Calculated properties

r2SCAN meta-GGA predicts that TiMo<sub>2</sub> [Fmmm, orthorhombic] has a volume per atom of 15.8 Å^3/atom.